formula  system  functional  remark  zero-point correction to the transition-state energy (relative to the free gas and the empty glass) [eV]
B- and P-doped silica glass with B:P:Si = 3:2:14 (simulated as Si28B6P4O75)  reaction P-O + H2O → P-OH + H-O of one molecule with one P-O bond, one reaction site chosen for a low transition state: 1.57 Å bond, attacked P 4-fold coordinated by O, leaving O linked to 1 P and 1 Si at 128° from the bond  r2SCAN+rVV10  the glass is a bond-switching model; the highest of 2 saddles; the H passes by way of another atom; a higher saddle may lie on the way  0.01
a-SiO2 (normal density, bond-switching model)  reaction Si-O + H2O → Si-OH + H-O of one molecule with one Si-O bond, one bond chosen as representative, 1.61 Å long, coordination 4 O at the attacked Si and 2 Si at the leaving O, angle at that O 166°  r2SCAN+rVV10  the glass is a bond-switching model; the highest of 2 saddles; rough, as the saddle's unstable mode wasn't resolved; the attacked bond doesn't fully break; a higher saddle may lie on the way  0.08